crystal, case, functional, bond length averaged over the stretching bonds [angstrom], Cartesian interatomic force constant along the bond [eV/Å²], fraction of the band's vibrational character from the assigned motion [%]
clean (110) surface of molybdenum, "band of the antisymmetric N-C stretch of CH3 bonded to N (mixed with the rock of CH3 bonded to N; one mode per cell) at the reacting site before the step NMe2* → MeN=CH2* + H* (earlier: NMe2 is adsorbed alone), cell area 1.1 nm²", r2SCAN+rVV10, 1.470, 17.6, 61